Simulation summary

Q: What does RPBE give for O30S20Si16Sn9 [C2, no. 5] (compare: mixture)?
A: The volume in RPBE is 22.90 Å³ per atom and the formation energy in RPBE is -1.702 eV per atom.

Task: estimate the RPBE result for LiLuO2 [I41/amd] (compare: structure).
Answer: volume in RPBE 12.60 Å³ per atom and formation energy in RPBE -2.760 eV per atom